DFT results

* Th2NiP2 [P63/mmc], (10-13) surface, no spin: r²SCAN surface energy 1.46 J/m^2
* NiPt [Fm-3m], no spin: r²SCAN calculated band gap 0.00 eV; vs experiment: Pt0.5Ni0.5 (alloy, disordered fcc, Fm-3m): band gap = 0 eV (a metal, no gap)
* monoclinic NaTlMgTiNbTe5 [Pm, #6], double counting: fixed, bands: pbesol, kelvin: 600: PBEsol+DMFT at 600 K with a fixed double counting magnetic-ion contribution to the states at the poorer edge of the DMFT gap (0 if there is no gap or a wide band sets it) 0.00 %
* Ag2GaAlS4 [I-4]: HSE calculated band gap 2.71 eV